{"compound": "MgZn7S8", "space_group": "I-42m", "method": "hybrid DFT (HSE06)", "calculated energy gap [eV]": 3.50}